First-principles data

the gas-phase dissociative ionization e⁻ + Si(NEt2)(OMe)3 → Si(NEt2)(OMe)2⁺ + OCH3 + 2 e⁻ was studied in B2GP-PLYP-D3(BJ)//ωB97X-D3(BJ) (remark: not checked against measurements), where its minimum energy thermochemically required for the reaction at 0 K equals 10.65 eV.